Calculated properties

transition-state theory on r2SCAN+rVV10 gives the reaction O-H* + MoCl5 → O-MoCl4* + HCl at a full inhibitor layer of hexanethiol (bound by HexSH + OH* → C6H13S* + H2O; 4.5 per nm²) on a-Al2O3 (7.2 OH/nm²) (1.11 nm² cell, gas at 10 Pa) (remark: not checked against measurements; from a constrained structure, not a true saddle; one patch of a glass that a learned potential made; the slab has a lower form; with estimated vibrations) a log10 of the net rate per site in s⁻¹ at 250 °C, ignoring competing reactions of -18.3, a log10 of the net rate per site in s⁻¹ at 400 °C, ignoring competing reactions of -14.8 and a log10 of the net rate per site in s⁻¹ at 550 °C, ignoring competing reactions of -12.5.

r2SCAN on r2SCAN+rVV10 geometries predicts that a surface Co atom (bonded to 9 Co, and to F of the adsorbate; 0.1 Å above the adsorbate-free surface's top heavy atom; one of 4 alike) beside reacted XeF2 (split into Xe (with no bond to the surface) and 2 × F (on Co)) on bare Co(0001) surface (coverage 1.19 per nm²) (remark: other products may be lower) has a Bader charge on Co in the ground state of 0.20 e, a Bader charge of Co with the core hole (hole charge included) of 0.06 e, a ground-state μ_spin(Co) of 1.95 μB and a Co local magnetic moment (spin part, with core hole) of 0.60 μB.

rev-vdW-DF2 predicts that the band of the antisymmetric Si-O stretch of O bonded to two Si (one mode per cell) at the reacting site after the step O-H* + SiMe2(NMe2)2 → O-SiMe2(NMe2)* + HNMe2 on α-cristobalite SiO2(101) with 4.9 single silanols per nm² (1.6 nm² cell) (remark: such values missed their lab check in r2SCAN+rVV10; the product may have lower forms) has a harmonic vibrational frequency of 1068 cm⁻¹.

r2SCAN-D4//ωB97X-D3(BJ) predicts that the GeF3⁻ + NH2⁺ ion-pair channel of gas-phase GeF3(NH2) under electron impact (remark: not checked against measurements) has a thermochemical threshold at 0 K of 11.07 eV.